* β-Si3N4 (P6_3/m), H–vacancy defect pair (H_{i}–V_{N}), charge -1, spin 1/2, on the N site with 3 Si at a mean 1.74 Å, about C1 symmetry, nucleus: N with 3 Si at 1.71 to 1.77 Å, 3.91 Å from the atom with the most spin: PBEsol on HSE06 geometries (remark: this charge is never the stable one) isotropic ¹⁴N hyperfine coupling a 24.1 MHz, axial ¹⁴N hyperfine coupling b (A∥ = a + 2b) 1.93 MHz, quadrupole coupling eQVzz/h of ¹⁴N -2.31 MHz, net spin on the atom (in its Voronoi cell) 0.044 electrons
* wurtzite GaN, H–vacancy defect pair (H_{i}–V_{Ga}), charge 0, spin 1, about Cs symmetry, nucleus: N with 3 Ga at 1.93 to 1.94 Å, with the most spin, mean of 2 alike: PBEsol on HSE06 geometries isotropic ¹⁴N hyperfine coupling a 11.0 MHz, axial ¹⁴N hyperfine coupling b (A∥ = a + 2b) 14.1 MHz, quadrupole coupling eQVzz/h of ¹⁴N 2.44 MHz, net spin on the atom (in its Voronoi cell) 0.627 electrons
* Si2N2O (Cmc2_1), vacancy–C defect pair (V_{N}–C_{N}), charge -1, spin 1/2, about C1 symmetry, nucleus: N with 3 Si at 1.70 to 1.77 Å, 4.47 Å from the atom with the most spin: DD-PBE0 on HSE06 geometries isotropic ¹⁴N hyperfine coupling a 18.0 MHz, axial ¹⁴N hyperfine coupling b (A∥ = a + 2b) 2.78 MHz, quadrupole coupling eQVzz/h of ¹⁴N -2.15 MHz, net spin on the atom (in its Voronoi cell) 0.056 electrons
* 2H-AlN, N-site C, charge +2, spin 1/2, about Cs symmetry, nucleus: N with 4 Al at 1.84 to 1.91 Å, 3.16 Å from the atom with the most spin, mean of 2 alike: r2SCAN on HSE06 geometries (remark: this charge is never the stable one; the ground state is unsure; in a test radical the isotropic part was over 25% off the all-electron value) isotropic ¹⁴N hyperfine coupling a 6.89 MHz, axial ¹⁴N hyperfine coupling b (A∥ = a + 2b) 2.50 MHz